{"formula": "α-cristobalite SiO₂(101) surface with 4.9 single silanol groups per nm²", "case": "O atom (in Cl3H2Hf2O3; bonded to H and 2 Hf) of the adsorbed product of the step Hf-O-H* + HfCl4 → Hf-O-HfCl3* + HCl (earlier: HfCl4 binds at O-H and loses Cl as HCl, then H2O replaces the grafted group's Cl with OH, releasing HCl (three times)), surface coverage 0.61 nm⁻²", "xc": "r2SCAN on r2SCAN+rVV10 geometries", "remark": "the product may have lower forms", "Bader charge of O (ground state) [e]": -1.32, "Bader charge of O (with the core hole, counting its charge) [e]": -0.82, "adsorbate's gain of Bader electrons with the core hole (which overstates the charge transfer)": 0.14}
{"formula": "bare Si(100) p(2×2) surface with tilted dimers", "case": "O atom (in CO; bonded to C) of reacted W(CO)6 (split into C5O5W (on Si) and CO (on Si)), surface coverage 0.85 nm⁻²", "xc": "r2SCAN on r2SCAN+rVV10 geometries", "remark": "other products may be lower; less sure, as electrons probably drifted into a level that the hole pulls down", "Bader charge of O (with the core hole, counting its charge) [e]": -0.69, "adsorbate's gain of Bader electrons with the core hole (which overstates the charge transfer)": 0.78}
{"formula": "IGZO", "sg": "P2/m", "case": "O self-interstitial neighboring a Mg-on-Zn substitution, host with row-type Ga–Zn order, defect in charge state q = +2", "xc": "DFT (r2SCAN)", "Bader charge of O (one atom 1.2 Å from the defect's centre) [e]": -0.17, "Bader charge of O (mean over 2 atoms 1.3 Å from the defect's centre) [e]": -0.71, "Bader charge of O (one atom 2.3 Å from the defect's centre) [e]": -1.37, "Bader charge of O (one atom 2.7 Å from the defect's centre) [e]": -1.37, "Bader charge of O (one atom 2.9 Å from the defect's centre) [e]": -1.36, "Bader charge of Ga (one atom 3.0 Å from the defect's centre) [e]": 1.93}
{"formula": "(0001)-oriented α-Al₂O₃ with its surface hydroxylated to 15.3 bridging OH per nm²", "case": "surface O atom (bonded to H and 2 Al, and to Hf of the adsorbate; donating 2 H bonds to O; level with the adsorbate-free surface's top heavy atom) beside the adsorbed product of the step O-H* + O-Hf(OH)3* → (O)2Hf(OH)2* + H2O (earlier: HfCl4 binds at O-H and loses Cl as HCl, then H2O replaces the grafted group's Cl with OH, releasing HCl (three times)), surface coverage 0.73 nm⁻²", "xc": "r2SCAN on r2SCAN+rVV10 geometries", "remark": "the product may have lower forms", "Bader charge of O (ground state) [e]": -1.51, "Bader charge of O (with the core hole, counting its charge) [e]": -0.96}
{"formula": "monoclinic ZrO₂(1̄11) hydroxylated to 4.5 bridged OH groups/nm²", "case": "surface O atom (bonded to H and Zr, and to Cl of the adsorbate; 0.8 Å above the adsorbate-free surface's top heavy atom) beside reacted ClF3 (split into ClF (on O) and 2 × F (on Zr)), surface coverage 0.75 nm⁻²", "xc": "r2SCAN on r2SCAN+rVV10 geometries", "remark": "other products may be lower", "Bader charge of O (ground state) [e]": -0.96}
{"formula": "O-precovered Ru(0001) (0.25 ML, hcp sites, 2×2)", "case": "surface O atom (bonded to 3 Ru, and to Mo of the adsorbate; 0.3 Å above the adsorbate-free surface's top heavy atom) beside intact adsorbed MoO2Cl2, surface coverage 0.99 nm⁻²", "xc": "r2SCAN on r2SCAN+rVV10 geometries", "remark": "at best metastable, as a reacted form is lower", "Bader charge of O (ground state) [e]": -1.02, "Bader charge of O (with the core hole, counting its charge) [e]": -0.72}
{"formula": "bare, unpassivated (100) MgO", "case": "surface O atom (bonded to 4 Mg, and to Si of the adsorbate; 0.5 Å above the adsorbate-free surface's top heavy atom) beside intact adsorbed SiH2Cl2, surface coverage 0.71 nm⁻²", "xc": "r2SCAN on r2SCAN+rVV10 geometries", "remark": "a bond of the surface opens", "Bader charge of O (ground state) [e]": -1.69, "Bader charge of O (with the core hole, counting its charge) [e]": -0.98}
{"formula": "hydroxylated m-HfO₂(1̄11) slab with 2.3 singly coordinated and 2.3 bridge-bonded OH groups per nm² of surface", "case": "O atom (bonded to C, and to Hf of the surface; one of 2 alike) of intact adsorbed tricarbonyl(2,3-dimethylbutadiene)ruthenium, surface coverage 0.76 nm⁻²", "xc": "r2SCAN on r2SCAN+rVV10 geometries", "Bader charge of O (ground state) [e]": -1.21, "Bader charge of O (with the core hole, counting its charge) [e]": -0.74, "adsorbate's gain of Bader electrons with the core hole (which overstates the charge transfer)": 0.08}
{"formula": "Ru(0001)/a-SiO₂/Ru(0001) stack with 1.1 extra O atoms per nm²", "case": "O atom (bonded to 1 Si at 1.64 Å and 2 Ru at 2.17 to 2.24 Å; 1.7 Å into the amorphous SiO2 from the electrode's outer plane) in a stack", "xc": "DFT (r2SCAN)", "remark": "one small model of the interface", "Bader charge of O (ground state) [e]": -1.43, "gain of electrons on the atom with a core hole (in the bands within about 1 eV of the Fermi level)": -0.01}
{"formula": "TiAlN2", "sg": "I41/amd", "case": "interstitial O, most stable site, O takes a site of N and pushes that atom out, O next to 2 Al and 3 Ti and 1 N, host N displaced off the lattice sites", "xc": "DFT (r2SCAN)", "Bader charge of O [e]": -1.56, "Bader volume of O [Å³]": 10.7}
{"formula": "wurtzite (B4) ZnO with a bare (101̄0) surface", "case": "O atom (in ClMoO2; bonded to Mo, and to Zn of the surface) of the adsorbed product of the step MoO2Cl2 → MoO2Cl* + Cl*, surface coverage 0.75 nm⁻²", "xc": "r2SCAN on r2SCAN+rVV10 geometries", "remark": "the product may have lower forms", "Bader charge of O (ground state) [e]": -0.91}
{"formula": "titanium disilicide", "sg": "Cmcm", "case": "O trapped at a vacancy of Ti, oxygen with 3 Si in its first coordination shell", "xc": "DFT (r2SCAN)", "Bader charge of O [e]": -1.75, "Bader volume of O [Å³]": 11.4}
{"formula": "wurtzite GaN", "sg": "P63mc", "case": "As on N's site next to O on N's site, charge +1, atom: O with 4 Ga at 2.00 to 2.03 Å, part of the defect", "xc": "DFT (r2SCAN)", "Bader charge of O (ground state) [e]": -1.32}
{"formula": "additional O atom in a-TaC", "case": "in one cell, at the highest saddle of the easiest endless path, with nearby atoms Ta 1.89, Ta 2.03, C 2.30 Å away", "xc": "DFT (r2SCAN)", "remark": "a learned potential made the glass", "Bader charge of O [e]": -1.18, "rough partial volume of O [Å³]": 13.0, "largest displacement of a host atom (one of C) [Å]": 1.65}
{"formula": "anatase TiO2", "sg": "I41/amd", "case": "Sc on Ti's site, charge -1", "xc": "DFT (r2SCAN)", "Bader charge of O (mean over 4 atoms 2.0 Å from the defect's centre) [e]": -1.18, "Bader charge of O (mean over 2 atoms 2.1 Å from the defect's centre) [e]": -1.19, "Bader charge of Ti (mean over 4 atoms 3.1 Å from the defect's centre) [e]": 2.32, "Bader charge of Ti (mean over 4 atoms 3.8 Å from the defect's centre) [e]": 2.32, "Bader charge of O (one atom 3.9 Å from the defect's centre) [e]": -1.17}
{"formula": "clean Cu(111)", "case": "O atom (in OH; bonded to H, and to 2 Cu of the surface) of reacted H2O2 (split into 2 × OH (on Cu)), surface coverage 1.14 nm⁻²", "xc": "r2SCAN on r2SCAN+rVV10 geometries", "remark": "other products may be lower", "Bader charge of O (ground state) [e]": -1.19, "Bader charge of O (with the core hole, counting its charge) [e]": -0.82, "adsorbate's gain of Bader electrons with the core hole (which overstates the charge transfer)": 0.48}
{"formula": "alpha-beryllium oxide", "case": "Be vacancy, charge -2, atom: O with 3 Be at 1.54 to 1.55 Å, 1.8 Å from the defect", "xc": "DFT (r2SCAN)", "Bader charge of O (ground state) [e]": -1.69, "change in the Bader charge of O (from the perfect crystal) [e]": 0.03}
{"formula": "bare, unpassivated (110) RuAl", "case": "O atom (bonded to O, and to Ru of the surface; one of 2 alike) of intact adsorbed O2, surface coverage 1.00 nm⁻²", "xc": "r2SCAN on r2SCAN+rVV10 geometries", "remark": "at best metastable, as a reacted form is lower", "Bader charge of O (ground state) [e]": -0.38, "Bader charge of O (with the core hole, counting its charge) [e]": -0.31, "adsorbate's gain of Bader electrons with the core hole (which overstates the charge transfer)": 0.85}
{"formula": "aluminum nitride", "case": "O-on-N substitution neighboring a Ga-on-Al substitution, charge -1, atom: O with 3 Al at 1.76 to 1.83 Å, part of the defect", "xc": "DFT (r2SCAN)", "Bader charge of O (ground state) [e]": -1.75}